DFT results

Task: estimate the r2SCAN meta-GGA result for the Σ9 (771)/(-5-57)[1-10] asymmetric tilt grain boundary in diamond-cubic Ge (remark: not checked against measurements).
Answer: work of separation of the perfect crystal along the grain boundary planes 2.42 J m-2